Computed values

Task: estimate the r²SCAN result for self-trapped holes (a peroxide at charge +2) in amorphous In-Ga oxide (In:Ga = 1:5) (localized on atoms within a few Å of an O site at the valence band maximum, initially O–Ga 1.77 and 1.78 Å) (remark: a learned potential made the glass; not checked against measurements, and a related check on crystals missed; a single hole may be bound too weakly; one site in one model).
Answer: trap depth E<sub>c</sub> − E<sub>t</sub> (+2/+1) 1.73 eV, trap depth E<sub>c</sub> − E<sub>t</sub> (+1/0) 1.87 eV, trap level E<sub>t</sub> − E<sub>v</sub> (+2/+1) 0.26 eV and trap level E<sub>t</sub> − E<sub>v</sub> (+1/0) 0.12 eV

Q: What does HSE06 (relaxed in HSE06) give for N_O in amorphous Ga-Zn oxide (Ga:Zn = 2:1) (nearest neighbors of the original O atom: Ga (1.94 Å), Zn (1.97 Å), Zn (1.98 Å), Ga (2.13 Å)) (remark: a learned potential made the glass; not checked against measurements, and a related check on crystals missed; one site in one model; includes a lasting rearrangement of the glass)?
A: The trap depth E<sub>c</sub> − E<sub>t</sub> (+1/0) is 1.28 eV, the trap level E<sub>t</sub> − E<sub>v</sub> (+1/-1) is 1.44 eV and the trap level E<sub>t</sub> − E<sub>v</sub> (+1/0) is 1.84 eV.

Task: estimate the DD-RSH-CAM result for a Zr<sub>Mo</sub> center in 2H-molybdenum disulfide (P6<sub>3</sub>/mmc, #194) (remark: less sure for a partly filled d or f shell).
Answer: trap depth E<sub>c</sub> − E<sub>t</sub> (-1/-2) 0.65 eV

Q: What does HSE give for H_i in a-In-Mg-O (In:Mg = 5:1) (mean value over the sites) (remark: a learned potential made the glass; not checked against measurements; the RPA puts such levels lower in energy; some of its traps are shallow in r2SCAN, and may ionise in a larger cell)?
A: The trap depth E<sub>c</sub> − E<sub>t</sub> (+1/-1) is -1.04 eV and the E<sub>C</sub> − ε(+1/-1) after any downhill hop in each charge state is -1.04 eV.